Relaxed structures from a DFT study of Nb on Hf's site next to Si on Hf's site in HfO2 (P21/c)

They can include metastable forms and reference structures, such as a clean host or a free molecule. Learned potentials proposed many of the starting structures, and made any amorphous part.

A periodic cell (Hf46NbO96Si, charge +1), relaxed in HSE06:
144
Lattice="-4.2463 10.3485 -5.2284 4.2463 10.3485 5.2284 11.134 -5.1742 -5.2284" pbc="T T T"
Hf 7.726 7.541 -8.952
O 5.985 6.732 -8.109
O 6.63 9.101 -7.671
O 6.836 4.412 -7.371
O 8.557 1.716 -7.057
O 8.455 6.671 -7.108
O 3.441 6.942 -7.029
Hf -0.024 7.978 -6.758
Hf 5.158 2.878 -6.665
Nb 5.117 7.958 -6.738
Si 7.859 5.312 -6.373
Hf 7.334 0.235 -6.316
Hf 2.21 5.412 -6.307
Hf 2.221 10.552 -6.323
Hf 7.336 10.58 -6.307
O 9.115 4.307 -6.07
O 9.031 -0.89 -6.002
O 3.891 4.317 -6.012
O -1.214 9.446 -6.003
O 3.971 9.409 -6.039
O 9.031 9.435 -6.006
O 10.909 -3.844 -5.37
O 5.764 1.285 -5.351
O 10.858 6.491 -5.352
O 5.517 6.687 -5.35
O 10.91 11.666 -5.35
O 10.917 1.325 -5.344
O 0.621 6.511 -5.349
O 0.666 11.668 -5.345
O 5.791 11.691 -5.331
O 1.127 9.023 -5.115
O 6.262 9.043 -5.141
O 6.106 3.744 -4.983
O 7.9 5.915 -4.769
O 8.103 0.929 -4.462
O 2.991 11.22 -4.452
O -2.154 11.264 -4.459
O 2.912 6.046 -4.424
O 8.111 11.252 -4.416
Hf 9.772 -0.202 -4.125
Hf 9.81 4.941 -4.119
Hf 4.659 4.961 -4.139
Hf -0.454 10.143 -4.147
Hf 4.703 10.138 -4.133
Hf 9.8 10.142 -4.141
Hf 9.797 15.425 -4.085
Hf 6.863 7.516 -3.782
Hf 6.879 2.365 -3.679
Hf 12.044 2.369 -3.687
Hf 1.787 7.556 -3.704
Hf 12.026 7.551 -3.711
Hf 1.793 12.706 -3.705
Hf 12.098 12.691 -3.725
Hf 6.969 12.758 -3.661
O 8.608 8.587 -3.477
O 3.462 3.494 -3.372
O 8.592 3.506 -3.396
O -1.614 8.645 -3.403
O 3.49 8.659 -3.4
O 3.482 13.836 -3.394
O 8.543 -1.612 -3.346
O -1.706 13.815 -3.338
O 8.75 13.861 -3.335
O 10.445 6.428 -2.766
O 5.329 1.244 -2.72
O 10.469 1.268 -2.728
O 0.206 6.434 -2.731
O 5.338 6.427 -2.737
O 0.2 11.607 -2.729
O 5.384 11.612 -2.735
O 10.5 11.71 -2.725
O 5.363 16.793 -2.729
O 5.792 -1.256 -2.498
O 0.668 3.919 -2.494
O 10.922 3.926 -2.49
O 0.694 9.091 -2.488
O 5.825 9.074 -2.523
O 10.889 9.127 -2.512
O 0.645 14.234 -2.479
O 5.817 14.276 -2.494
O 5.791 3.906 -2.433
O 7.701 6.764 -1.974
O 2.53 1.677 -1.842
O 7.675 1.674 -1.813
O 12.783 1.717 -1.801
O 2.528 6.869 -1.816
O 12.755 6.892 -1.828
O 2.54 12.03 -1.836
O 7.69 12.096 -1.783
O 2.531 17.2 -1.84
Hf 9.335 7.959 -1.565
Hf -0.909 2.815 -1.533
Hf 4.229 2.799 -1.511
Hf 9.363 2.799 -1.51
Hf -0.837 7.927 -1.547
Hf 4.237 7.975 -1.527
Hf -0.908 13.139 -1.521
Hf 4.242 13.155 -1.529
Hf 1.34 0.219 -1.086
Hf 1.346 5.381 -1.077
Hf 6.464 5.38 -1.088
Hf 11.588 5.394 -1.08
Hf 1.338 10.566 -1.09
Hf 6.476 10.578 -1.096
Hf 1.33 15.725 -1.107
O 8.172 4.263 -0.763
O 3.029 9.448 -0.776
O 8.148 9.424 -0.811
O 3.035 14.618 -0.782
O 3.019 4.251 -0.744
O 13.309 4.324 -0.748
O 4.891 6.493 -0.119
O 10.002 6.506 -0.143
O 4.893 11.678 -0.126
O 0.211 3.848 0.134
O 10.521 3.853 0.137
O 0.203 9.019 0.143
O 5.358 9.022 0.116
O 10.484 9.017 0.103
O 0.225 14.182 0.105
O 5.364 14.198 0.11
O 5.353 3.84 0.153
O 0.22 19.383 0.231
O 2.087 6.057 0.806
O 7.238 6.096 0.756
O 12.304 6.08 0.798
O 2.072 11.244 0.782
O 7.217 11.235 0.776
O 2.095 16.41 0.771
Hf 3.778 4.938 1.114
Hf 8.933 4.966 1.086
Hf 3.791 10.134 1.091
Hf 8.916 10.126 1.078
Hf 3.812 15.299 1.08
Hf 6.013 7.539 1.525
Hf 11.139 7.588 1.52
Hf 6.027 12.716 1.526
O 7.716 8.654 1.828
O 2.586 13.842 1.829
O 2.597 8.666 1.855
O 4.451 6.416 2.499
O 4.445 11.609 2.487
O 4.915 9.081 2.765
Hf 3.342 8.002 3.747

A periodic cell (Hf46NbO96Si, net moment 1 μB), relaxed in HSE06:
144
Lattice="-4.2463 10.3485 -5.2284 4.2463 10.3485 5.2284 11.134 -5.1742 -5.2284" pbc="T T T"
Hf 7.725 7.55 -8.965
O 6.03 6.703 -8.151
O 6.714 9.131 -7.75
O 6.846 4.395 -7.362
O 8.558 1.715 -7.054
O 8.474 6.666 -7.118
O 3.394 6.888 -7.057
Nb 5.141 7.949 -6.753
Hf -0.02 7.977 -6.762
Hf 5.161 2.884 -6.662
Si 7.869 5.315 -6.38
Hf 7.336 0.229 -6.311
Hf 2.216 5.419 -6.318
Hf 2.242 10.543 -6.308
Hf 7.323 10.562 -6.322
O 9.126 4.308 -6.076
O 9.035 -0.892 -6.008
O 3.885 4.3 -6
O -1.215 9.444 -6.008
O 9.039 9.441 -6.017
O 3.941 9.45 -5.992
O 10.914 -3.845 -5.399
O 5.766 1.284 -5.354
O 0.614 6.509 -5.354
O 10.864 6.493 -5.354
O 10.911 11.669 -5.35
O 10.92 1.323 -5.346
O 5.504 6.672 -5.251
O 0.662 11.671 -5.341
O 5.794 11.7 -5.334
O 1.117 9.02 -5.111
O 6.284 9.059 -5.132
O 6.107 3.741 -4.979
O 7.919 5.916 -4.776
O 8.102 0.92 -4.455
O -2.153 11.256 -4.469
O 2.892 6.029 -4.411
O 2.981 11.234 -4.428
O 8.118 11.257 -4.423
Hf -0.455 10.145 -4.152
Hf 9.786 -0.213 -4.124
Hf 9.809 4.941 -4.124
Hf 4.671 4.983 -4.143
Hf 4.692 10.13 -4.149
Hf 9.794 10.139 -4.144
Hf 9.804 15.428 -4.094
Hf 6.842 7.513 -3.792
Hf 6.879 2.362 -3.678
Hf 12.04 2.366 -3.688
Hf 1.788 7.555 -3.705
Hf 12.025 7.553 -3.716
Hf 1.786 12.712 -3.703
Hf 12.096 12.69 -3.723
Hf 6.972 12.755 -3.669
O 8.616 8.582 -3.485
O 8.56 -1.622 -3.351
O 3.464 3.49 -3.371
O 8.595 3.505 -3.403
O -1.613 8.641 -3.406
O 3.485 8.654 -3.387
O -1.676 13.799 -3.353
O 3.48 13.839 -3.396
O 8.753 13.868 -3.334
O 10.447 6.427 -2.771
O 5.328 1.246 -2.727
O 10.454 1.281 -2.73
O 0.205 6.432 -2.734
O 5.328 6.426 -2.693
O 0.203 11.604 -2.728
O 5.388 11.62 -2.739
O 10.503 11.704 -2.726
O 5.323 16.795 -2.745
O 5.788 -1.253 -2.5
O 0.672 3.921 -2.509
O 10.925 3.927 -2.495
O 0.693 9.092 -2.487
O 5.82 9.072 -2.522
O 10.893 9.124 -2.511
O 0.652 14.239 -2.477
O 5.819 14.279 -2.503
O 5.796 3.909 -2.435
O 7.702 6.76 -1.98
O 2.532 1.676 -1.846
O 7.665 1.694 -1.806
O 12.777 1.714 -1.806
O 2.52 6.876 -1.807
O 12.759 6.892 -1.839
O 2.535 12.04 -1.826
O 7.696 12.09 -1.792
O 2.523 17.208 -1.837
Hf 9.332 7.957 -1.571
Hf -0.903 2.816 -1.547
Hf 4.235 2.797 -1.519
Hf 9.364 2.8 -1.511
Hf -0.834 7.925 -1.549
Hf 4.237 7.973 -1.523
Hf -0.909 13.139 -1.527
Hf 4.247 13.155 -1.535
Hf 1.344 0.219 -1.094
Hf 1.348 5.376 -1.083
Hf 6.461 5.384 -1.087
Hf 11.589 5.397 -1.086
Hf 1.338 10.568 -1.092
Hf 6.478 10.578 -1.107
Hf 1.329 15.727 -1.105
O 3.026 4.256 -0.752
O 8.174 4.271 -0.769
O 13.308 4.321 -0.763
O 8.148 9.421 -0.815
O 3.029 9.454 -0.777
O 3.037 14.625 -0.791
O 4.884 6.496 -0.102
O 10.003 6.504 -0.149
O 4.894 11.668 -0.137
O 0.217 3.843 0.097
O 10.525 3.857 0.133
O 0.206 9.017 0.141
O 5.358 9.02 0.115
O 10.485 9.016 0.105
O 0.227 14.184 0.104
O 5.352 14.18 0.106
O 5.355 3.844 0.151
O 0.222 19.38 0.228
O 2.081 6.046 0.809
O 7.234 6.099 0.756
O 12.314 6.086 0.774
O 2.071 11.241 0.784
O 7.22 11.234 0.767
O 2.093 16.408 0.774
Hf 3.78 4.938 1.112
Hf 8.933 4.968 1.082
Hf 3.792 10.134 1.087
Hf 8.922 10.124 1.077
Hf 3.818 15.298 1.07
Hf 6.01 7.541 1.527
Hf 11.147 7.575 1.538
Hf 6.038 12.717 1.516
O 2.599 8.658 1.845
O 7.709 8.66 1.827
O 2.588 13.841 1.817
O 4.447 6.415 2.503
O 4.451 11.611 2.471
O 4.909 9.081 2.762
Hf 3.336 7.997 3.744

A periodic cell (Hf46NbO96Si, charge -1, net moment 2 μB), relaxed in HSE06:
144
Lattice="-4.2463 10.3485 -5.2284 4.2463 10.3485 5.2284 11.134 -5.1742 -5.2284" pbc="T T T"
Hf 7.779 7.519 -8.885
O 6.146 6.422 -7.931
O 6.663 3.858 -7.749
O 6.668 9.074 -7.708
O 8.537 1.692 -7.07
O 3.344 6.885 -7.054
O 8.53 6.861 -7.067
Hf 5.121 2.786 -6.777
Hf -0.019 8.003 -6.759
Hf 5.101 7.904 -6.725
Hf 2.111 5.413 -6.381
Hf 7.354 0.224 -6.306
Hf 7.344 10.541 -6.324
Hf 2.23 10.565 -6.318
Nb 7.221 5.373 -6.229
O 3.843 4.312 -6.108
O 9.054 -0.894 -6.013
O 9.015 4.262 -6.003
O 3.921 9.437 -6.012
O -1.181 9.51 -6.049
O 9.055 9.463 -6.013
O 5.798 1.361 -5.357
O 5.769 11.641 -5.353
O 0.671 11.716 -5.363
O 10.906 -3.849 -5.345
O 10.893 1.341 -5.349
O 0.662 6.518 -5.339
O 10.904 6.496 -5.343
O 10.89 11.689 -5.325
O 5.461 6.312 -5.203
O 6.223 8.906 -5.111
O 1.118 9.012 -5.108
O 5.928 3.918 -4.982
Si 4.409 4.901 -4.633
O 3.033 5.959 -4.478
O -2.132 11.269 -4.484
O 8.085 0.894 -4.433
O 8.052 6.067 -4.429
O 2.962 11.211 -4.421
O 8.07 11.204 -4.431
Hf 9.771 4.963 -4.167
Hf 9.783 -0.218 -4.129
Hf -0.443 10.136 -4.147
Hf 4.676 10.103 -4.148
Hf 9.781 10.102 -4.123
Hf 9.807 15.295 -4.133
Hf 6.85 2.429 -3.672
Hf 12.025 2.38 -3.701
Hf 1.819 7.509 -3.701
Hf 12.029 7.541 -3.699
Hf 1.764 12.719 -3.701
Hf 6.896 12.704 -3.719
Hf 12.015 12.733 -3.702
O 3.692 3.685 -3.565
Hf 6.83 7.457 -3.648
O 8.607 -1.714 -3.385
O 8.604 3.471 -3.408
O 3.504 8.604 -3.413
O 8.586 8.631 -3.392
O -1.637 8.654 -3.424
O -1.663 13.826 -3.396
O 3.479 13.809 -3.416
O 8.595 13.81 -3.425
O 10.472 1.249 -2.736
O 5.332 1.253 -2.741
O 0.215 6.423 -2.741
O 10.468 6.429 -2.736
O 0.21 11.59 -2.737
O 5.324 11.606 -2.736
O 10.441 11.59 -2.723
O 5.291 16.794 -2.746
O 5.362 6.442 -2.58
O 5.802 -1.253 -2.501
O 0.704 3.924 -2.508
O 10.928 3.916 -2.509
O 0.698 9.074 -2.507
O 5.801 9.104 -2.493
O 10.937 9.084 -2.493
O 0.663 14.258 -2.476
O 5.783 14.271 -2.524
O 5.992 3.781 -2.293
O 2.587 1.781 -1.903
O 7.691 1.652 -1.837
O 12.775 1.7 -1.813
O 7.696 6.845 -1.803
O 2.517 6.881 -1.82
O 12.797 6.868 -1.822
O 2.517 12.056 -1.815
O 7.645 12.059 -1.834
O 2.517 17.245 -1.8
Hf -0.875 2.805 -1.524
Hf 9.359 2.793 -1.539
Hf 4.311 2.889 -1.549
Hf 4.263 7.93 -1.517
Hf -0.907 7.996 -1.529
Hf 9.355 7.977 -1.537
Hf -0.932 13.117 -1.526
Hf 4.22 13.143 -1.538
Hf 1.369 0.273 -1.117
Hf 1.333 5.389 -1.078
Hf 6.445 5.383 -1.076
Hf 11.59 5.386 -1.092
Hf 1.347 10.546 -1.086
Hf 6.461 10.566 -1.095
Hf 1.318 15.734 -1.072
O 3.058 4.312 -0.795
O 8.206 4.293 -0.784
O 13.3 4.289 -0.79
O 3.067 9.476 -0.792
O 8.177 9.478 -0.791
O 3.051 14.65 -0.801
O 10.031 6.503 -0.117
O 4.918 11.703 -0.113
O 4.87 6.518 -0.039
O 0.235 3.844 0.121
O 10.506 3.822 0.105
O 0.237 9.027 0.11
O 5.388 9.029 0.123
O 10.491 9.027 0.119
O 0.234 14.19 0.134
O 5.362 14.216 0.096
O 0.258 19.385 0.1
O 5.34 3.874 0.177
O 2.072 6.063 0.8
O 7.212 6.064 0.812
O 12.336 6.052 0.795
O 2.098 11.239 0.793
O 7.25 11.287 0.767
O 2.082 16.403 0.795
Hf 3.781 4.964 1.117
Hf 8.911 4.952 1.062
Hf 3.81 10.144 1.084
Hf 8.932 10.142 1.084
Hf 3.782 15.31 1.095
Hf 6.018 7.547 1.544
Hf 11.151 7.551 1.518
Hf 6.099 12.788 1.491
O 2.614 8.651 1.823
O 7.727 8.67 1.823
O 2.613 13.822 1.83
O 4.448 6.433 2.534
O 4.508 11.644 2.476
O 4.927 9.116 2.731
Hf 3.359 7.986 3.708

A periodic cell (Hf46NbO96Si, charge +1), relaxed in DD-r2SCAN (22% exact exchange):
144
Lattice="-4.2408 10.328 -5.2028 4.2408 10.328 5.2028 11.0645 -5.164 -5.2028" pbc="T T T"
Hf 7.661 7.529 -8.911
O 5.927 6.713 -8.064
O 6.582 9.084 -7.645
O 6.79 4.402 -7.354
O 8.38 6.67 -7.063
O 8.477 1.736 -7.007
O 3.387 6.945 -6.983
Nb 5.07 7.942 -6.707
Hf -0.043 7.96 -6.727
Hf 5.114 2.866 -6.639
Hf 7.277 0.231 -6.288
Si 7.799 5.301 -6.347
Hf 2.178 5.397 -6.279
Hf 2.187 10.53 -6.295
Hf 7.279 10.557 -6.281
O 9.062 4.315 -6.059
O 8.982 -0.868 -5.994
O 3.868 4.327 -6.004
O -1.214 9.447 -5.993
O 3.941 9.41 -6.025
O 8.977 9.432 -5.995
O 10.832 -3.834 -5.342
O 5.712 1.284 -5.323
O 10.84 1.325 -5.316
O 0.596 6.501 -5.32
O 10.782 6.482 -5.324
O 5.473 6.669 -5.323
O 0.64 11.648 -5.318
O 10.832 11.646 -5.321
O 5.739 11.669 -5.304
O 1.111 9.004 -5.098
O 6.217 9.02 -5.124
O 6.074 3.738 -4.975
O 7.84 5.892 -4.741
O 8.037 0.911 -4.429
O 2.875 6.017 -4.391
O -2.169 11.227 -4.427
O 2.95 11.184 -4.417
O 8.043 11.21 -4.381
Hf 9.714 -0.197 -4.11
Hf 9.748 4.936 -4.103
Hf 4.631 4.955 -4.127
Hf -0.463 10.126 -4.13
Hf 4.667 10.122 -4.115
Hf 9.74 10.125 -4.123
Hf 9.739 15.394 -4.066
Hf 6.818 7.502 -3.767
Hf 6.831 2.364 -3.666
Hf 11.97 2.37 -3.673
Hf 1.765 7.544 -3.689
Hf 11.953 7.54 -3.696
Hf 1.769 12.686 -3.69
Hf 12.022 12.673 -3.706
Hf 6.921 12.735 -3.647
O 8.568 8.553 -3.479
O 3.448 3.47 -3.378
O 8.548 3.486 -3.396
O -1.605 8.613 -3.405
O 3.474 8.626 -3.401
O 3.465 13.793 -3.394
O 8.5 -1.622 -3.349
O -1.698 13.774 -3.339
O 8.709 13.815 -3.339
O 5.287 1.241 -2.706
O 10.402 1.265 -2.714
O 0.19 6.419 -2.716
O 5.297 6.413 -2.722
O 10.38 6.412 -2.75
O 0.183 11.583 -2.714
O 5.341 11.589 -2.719
O 10.432 11.68 -2.71
O 5.32 16.759 -2.714
O 5.76 -1.25 -2.494
O 0.663 3.913 -2.491
O 10.866 3.919 -2.486
O 0.687 9.076 -2.483
O 5.795 9.057 -2.518
O 10.835 9.108 -2.507
O 0.639 14.209 -2.475
O 5.786 14.25 -2.49
O 5.761 3.901 -2.434
O 7.648 6.762 -1.956
O 2.498 1.693 -1.821
O 7.619 1.687 -1.794
O 12.7 1.732 -1.78
O 2.496 6.873 -1.795
O 12.674 6.897 -1.806
O 2.507 12.025 -1.814
O 7.634 12.087 -1.763
O 2.497 17.186 -1.815
Hf 9.287 7.94 -1.56
Hf -0.907 2.806 -1.529
Hf 4.204 2.792 -1.509
Hf 9.313 2.791 -1.505
Hf -0.839 7.911 -1.54
Hf 4.212 7.956 -1.523
Hf -0.91 13.11 -1.518
Hf 4.217 13.126 -1.524
Hf 1.326 0.216 -1.084
Hf 1.332 5.367 -1.076
Hf 6.425 5.366 -1.085
Hf 11.527 5.38 -1.078
Hf 1.324 10.542 -1.088
Hf 6.438 10.553 -1.095
Hf 1.316 15.692 -1.103
O 3.013 4.261 -0.76
O 8.139 4.27 -0.775
O 13.253 4.331 -0.763
O 3.024 9.447 -0.791
O 8.116 9.42 -0.826
O 3.029 14.609 -0.797
O 4.858 6.483 -0.115
O 9.947 6.495 -0.14
O 4.86 11.657 -0.123
O 0.215 3.84 0.123
O 5.332 3.832 0.143
O 10.475 3.843 0.128
O 0.206 9.002 0.134
O 5.338 9.003 0.107
O 10.438 8.998 0.094
O 0.228 14.153 0.097
O 5.342 14.169 0.101
O 0.226 19.344 0.218
O 2.063 6.029 0.815
O 12.234 6.049 0.809
O 7.191 6.069 0.766
O 2.05 11.204 0.792
O 7.169 11.195 0.784
O 2.07 16.363 0.784
Hf 3.763 4.933 1.105
Hf 8.892 4.959 1.079
Hf 3.776 10.118 1.082
Hf 8.875 10.11 1.07
Hf 3.795 15.273 1.072
Hf 5.984 7.529 1.515
Hf 11.085 7.574 1.508
Hf 6 12.695 1.514
O 2.601 8.632 1.827
O 7.694 8.619 1.801
O 2.59 13.796 1.8
O 4.427 6.404 2.49
O 4.422 11.585 2.477
O 4.904 9.066 2.743
Hf 3.338 7.983 3.725

A periodic cell (Hf46NbO96Si, net moment 1 μB), relaxed in DD-r2SCAN (22% exact exchange):
144
Lattice="-4.2408 10.328 -5.2028 4.2408 10.328 5.2028 11.0645 -5.164 -5.2028" pbc="T T T"
Hf 7.66 7.536 -8.922
O 5.974 6.683 -8.106
O 6.663 9.116 -7.717
O 6.8 4.384 -7.342
O 8.399 6.665 -7.071
O 8.478 1.736 -7
O 3.341 6.889 -7.009
Nb 5.093 7.935 -6.72
Hf -0.039 7.959 -6.728
Hf 5.116 2.873 -6.632
Hf 7.278 0.226 -6.28
Si 7.808 5.305 -6.35
Hf 2.184 5.403 -6.286
Hf 2.208 10.522 -6.277
Hf 7.266 10.54 -6.292
O 9.072 4.316 -6.062
O 8.986 -0.87 -5.997
O 3.861 4.308 -5.986
O -1.214 9.444 -5.994
O 8.986 9.438 -6.002
O 3.913 9.453 -5.975
O 10.838 -3.836 -5.369
O 5.713 1.283 -5.322
O 10.843 1.324 -5.315
O 0.59 6.499 -5.321
O 10.787 6.483 -5.323
O 10.832 11.649 -5.317
O 0.634 11.652 -5.311
O 5.743 11.679 -5.302
O 5.462 6.655 -5.224
O 1.102 9.001 -5.09
O 6.242 9.039 -5.108
O 6.075 3.735 -4.967
O 7.859 5.893 -4.745
O 8.037 0.903 -4.418
O 2.855 6.001 -4.374
O -2.168 11.218 -4.433
O 2.938 11.196 -4.388
O 8.051 11.217 -4.385
Hf 9.728 -0.207 -4.106
Hf 9.747 4.936 -4.104
Hf 4.64 4.975 -4.126
Hf -0.464 10.128 -4.131
Hf 4.657 10.116 -4.126
Hf 9.735 10.123 -4.122
Hf 9.746 15.399 -4.072
Hf 6.799 7.5 -3.773
Hf 6.832 2.362 -3.661
Hf 11.967 2.366 -3.67
Hf 1.766 7.542 -3.688
Hf 11.951 7.541 -3.697
Hf 1.762 12.692 -3.684
Hf 6.924 12.733 -3.651
Hf 12.019 12.673 -3.7
O 8.576 8.549 -3.483
O 8.515 -1.631 -3.352
O 3.45 3.466 -3.373
O 8.551 3.486 -3.399
O -1.604 8.608 -3.404
O 3.469 8.62 -3.386
O -1.669 13.757 -3.351
O 3.463 13.796 -3.393
O 8.711 13.823 -3.334
O 10.382 6.411 -2.75
O 5.285 1.243 -2.709
O 10.386 1.277 -2.712
O 0.189 6.417 -2.715
O 5.288 6.412 -2.677
O 0.186 11.58 -2.709
O 5.345 11.596 -2.72
O 10.435 11.675 -2.707
O 5.279 16.76 -2.726
O 5.757 -1.248 -2.492
O 0.667 3.915 -2.502
O 10.868 3.92 -2.487
O 0.686 9.076 -2.479
O 5.79 9.056 -2.513
O 10.839 9.105 -2.503
O 0.644 14.213 -2.469
O 5.788 14.253 -2.494
O 5.765 3.904 -2.431
O 7.65 6.759 -1.957
O 2.499 1.693 -1.821
O 7.608 1.709 -1.782
O 12.695 1.729 -1.781
O 2.488 6.881 -1.782
O 12.677 6.897 -1.814
O 2.501 12.036 -1.799
O 7.64 12.08 -1.768
O 2.489 17.193 -1.809
Hf 9.285 7.938 -1.561
Hf -0.902 2.807 -1.54
Hf 4.209 2.79 -1.513
Hf 9.313 2.793 -1.502
Hf -0.836 7.909 -1.539
Hf 4.212 7.955 -1.515
Hf -0.912 13.11 -1.519
Hf 4.221 13.126 -1.526
Hf 1.33 0.216 -1.089
Hf 1.334 5.363 -1.079
Hf 6.421 5.37 -1.08
Hf 11.528 5.383 -1.082
Hf 1.325 10.544 -1.087
Hf 6.439 10.553 -1.101
Hf 1.315 15.694 -1.097
O 3.02 4.266 -0.764
O 8.141 4.278 -0.778
O 13.253 4.328 -0.775
O 8.116 9.417 -0.826
O 3.024 9.454 -0.79
O 3.03 14.616 -0.802
O 4.851 6.485 -0.096
O 9.947 6.493 -0.142
O 4.861 11.647 -0.131
O 0.221 3.834 0.091
O 5.334 3.836 0.144
O 10.478 3.848 0.127
O 0.209 9 0.135
O 5.338 9.001 0.11
O 10.439 8.997 0.099
O 0.23 14.155 0.1
O 5.33 14.152 0.101
O 0.228 19.342 0.218
O 2.057 6.017 0.821
O 7.186 6.071 0.769
O 12.244 6.056 0.786
O 2.048 11.2 0.797
O 7.172 11.194 0.779
O 2.068 16.361 0.79
Hf 3.763 4.933 1.107
Hf 8.891 4.961 1.078
Hf 3.776 10.119 1.081
Hf 8.881 10.107 1.073
Hf 3.801 15.273 1.067
Hf 5.981 7.53 1.521
Hf 11.093 7.561 1.529
Hf 6.009 12.696 1.508
O 2.603 8.622 1.82
O 7.687 8.626 1.803
O 2.592 13.795 1.791
O 4.422 6.402 2.498
O 4.428 11.587 2.464
O 4.898 9.066 2.743
Hf 3.332 7.977 3.725

A periodic cell (Hf46NbO96Si, charge -1, net moment 2 μB), relaxed in DD-r2SCAN (22% exact exchange):
144
Lattice="-4.2408 10.328 -5.2028 4.2408 10.328 5.2028 11.0645 -5.164 -5.2028" pbc="T T T"
Hf 7.709 7.507 -8.842
O 6.083 6.409 -7.89
O 6.602 3.849 -7.712
O 6.613 9.057 -7.675
O 8.459 1.706 -7.021
O 3.289 6.888 -7.004
O 8.457 6.866 -7.019
Hf 5.068 2.774 -6.742
Hf 5.05 7.886 -6.691
Hf -0.042 7.983 -6.725
Hf 2.076 5.398 -6.35
Hf 7.294 0.219 -6.277
Hf 2.194 10.54 -6.288
Hf 7.282 10.515 -6.292
Nb 7.167 5.358 -6.198
O 3.813 4.319 -6.091
O 9.002 -0.875 -6.001
O 8.97 4.266 -5.986
O 3.892 9.434 -5.997
O -1.183 9.508 -6.035
O 9.003 9.462 -5.999
O 10.827 -3.84 -5.314
O 10.814 1.338 -5.317
O 5.744 1.357 -5.326
O 0.633 6.504 -5.308
O 10.828 6.483 -5.311
O 5.713 11.619 -5.322
O 0.642 11.693 -5.331
O 10.81 11.667 -5.293
O 5.408 6.302 -5.173
O 6.18 8.885 -5.091
O 1.1 8.99 -5.088
O 5.878 3.908 -4.958
Si 4.371 4.893 -4.612
O 8.016 0.875 -4.397
O 2.995 5.935 -4.446
O 7.992 6.041 -4.388
O -2.149 11.231 -4.449
O 2.916 11.169 -4.382
O 7.997 11.161 -4.391
Hf 9.721 -0.215 -4.108
Hf 9.712 4.954 -4.145
Hf -0.455 10.118 -4.127
Hf 4.638 10.085 -4.125
Hf 9.718 10.085 -4.103
Hf 9.744 15.267 -4.111
Hf 6.8 2.426 -3.657
Hf 11.952 2.377 -3.682
Hf 1.795 7.496 -3.685
Hf 11.954 7.528 -3.681
Hf 1.739 12.697 -3.682
Hf 6.843 12.682 -3.702
Hf 11.94 12.71 -3.684
O 3.66 3.668 -3.559
Hf 6.78 7.444 -3.63
O 8.562 -1.728 -3.385
O 8.558 3.447 -3.407
O -1.631 8.62 -3.423
O 3.485 8.568 -3.412
O 8.541 8.597 -3.39
O -1.655 13.782 -3.394
O 3.462 13.761 -3.416
O 8.55 13.763 -3.425
O 10.402 1.245 -2.717
O 5.287 1.25 -2.724
O 0.196 6.407 -2.723
O 10.398 6.414 -2.716
O 0.192 11.565 -2.718
O 5.277 11.579 -2.717
O 10.37 11.563 -2.704
O 5.246 16.757 -2.729
O 5.316 6.421 -2.569
O 5.768 -1.249 -2.494
O 0.695 3.917 -2.5
O 10.869 3.91 -2.502
O 0.691 9.056 -2.501
O 5.766 9.085 -2.484
O 10.879 9.067 -2.486
O 0.657 14.231 -2.468
O 5.749 14.243 -2.517
O 5.952 3.776 -2.29
O 2.555 1.789 -1.881
O 7.632 1.663 -1.813
O 12.689 1.714 -1.786
O 2.482 6.882 -1.795
O 7.631 6.854 -1.773
O 12.711 6.872 -1.796
O 2.482 12.052 -1.788
O 7.581 12.054 -1.809
O 2.481 17.229 -1.773
Hf -0.878 2.794 -1.516
Hf 9.305 2.784 -1.532
Hf 4.281 2.879 -1.54
Hf 4.232 7.911 -1.508
Hf -0.906 7.974 -1.522
Hf 9.302 7.957 -1.529
Hf -0.932 13.088 -1.517
Hf 4.193 13.112 -1.529
Hf 1.353 0.267 -1.111
Hf 1.318 5.373 -1.072
Hf 6.403 5.368 -1.072
Hf 11.524 5.371 -1.086
Hf 1.332 10.521 -1.081
Hf 6.419 10.54 -1.09
Hf 1.303 15.699 -1.067
O 3.046 4.317 -0.802
O 8.169 4.302 -0.797
O 13.241 4.299 -0.802
O 3.061 9.475 -0.805
O 8.144 9.479 -0.804
O 3.044 14.641 -0.815
O 9.97 6.491 -0.112
O 4.884 11.681 -0.107
O 4.836 6.507 -0.036
O 0.237 3.832 0.117
O 10.455 3.812 0.098
O 0.245 9.005 0.105
O 5.364 9.009 0.119
O 10.442 9.006 0.113
O 0.235 14.159 0.128
O 5.338 14.185 0.091
O 0.259 19.345 0.097
O 5.316 3.863 0.171
O 2.048 6.032 0.813
O 7.16 6.031 0.827
O 12.259 6.02 0.809
O 2.073 11.195 0.806
O 7.201 11.248 0.778
O 2.056 16.351 0.809
Hf 8.866 4.944 1.057
Hf 3.763 4.956 1.114
Hf 3.793 10.127 1.08
Hf 8.89 10.125 1.079
Hf 3.764 15.281 1.09
Hf 5.987 7.535 1.536
Hf 11.094 7.538 1.509
Hf 6.07 12.767 1.485
O 2.617 8.613 1.798
O 7.703 8.634 1.798
O 2.614 13.775 1.803
O 4.424 6.418 2.527
O 4.482 11.618 2.47
O 4.913 9.099 2.715
Hf 3.349 7.966 3.692
